First-principles data

| Crystal | Symmetry | System | Functional | Result |
|---|---|---|---|---|
| orthorhombic ordered In0.5Al0.5As0.25P0.25Sb0.5 | Pmm2 | periodic 1/1 multilayer | DFT (PBE) | mean interatomic distance between phosphorus and its 4 nearest neighbouring atoms 2.550 angstrom |
| monoclinic Pd2AsPBr2 | P21 | - | DFT (PBE) | mean interatomic distance between phosphorus and its 4 nearest neighbouring atoms 2.356 angstrom |
| monoclinic ordered In0.5Ga0.25Al0.25As0.5P0.5 | Cm | periodic 2/2 multilayer | DFT (PBEsol) | mean interatomic distance between phosphorus and its 4 nearest neighbouring atoms 2.466 angstrom; mean interatomic distance between arsenic and its 4 nearest neighbouring atoms 2.537 angstrom |